Computed values

ordered AlAs₀.₅P₀.₅ [P4̄m2, no. 115], Nᵢ by r²SCAN, against HSE06's band edges → depth of the donor charge transition level from the CBM 1.57 eV, acceptor level above the VBM 1.44 eV, depth of the deepest CTL from the closest band edge 0.48 eV
ordered Ge₀.₇₅Si₀.₂₅O₂ [P3₂21, no. 154], Hᵢ by r²SCAN, against HSE06's band edges → depth of the donor charge transition level from the CBM 1.36 eV, depth of the deepest CTL from the closest band edge 1.36 eV, E_f(H_i⁺) at the VBM referenced to H₂(g) -2.47 eV
Ga2SiS [I-42d], Sn on S's site by r²SCAN, against HSE06's band edges → depth of the donor charge transition level from the CBM 1.48 eV, acceptor level above the VBM 0.94 eV, depth of the deepest CTL from the closest band edge 0.94 eV
wurtzite gallium mononitride, vanadium at the gallium position by r²SCAN, against HSE06's band edges → depth of the donor charge transition level from the CBM 1.21 eV, deepest-level depth for V 1.37 eV